Simulation summary

With rev-vdW-DF2//r2SCAN+rVV10, we obtain for the reaction Zn-O-H* + SiCl4 → Zn-O-SiCl3* + HCl (next cycle's ligand exchange; following O-H* + ZnMe2 → O-ZnMe* + CH4 and then O-ZnMe* + H2O → O-Zn(OH)* + CH4; the grafted Zn is bonded to one O and one OH of the surface) on OH-terminated α-cristobalite SiO2(101) with 4.9 OH nm⁻² as single silanols (1.63 nm² cell) (remark: not checked against measurements) an adsorption energy before reaction (negative if bound) of -0.42 eV and a reaction energy (from the separated reactants to the separated products, at the best site found) of -0.55 eV.